## trigonal TiSe2 (0001)/hexagonal TaSi2 (0001) interface
r²SCAN+rVV10 results
work of separation: 1.10 J/m²
shortest distance across: 2.58 Å
contact potential: 1.32 eV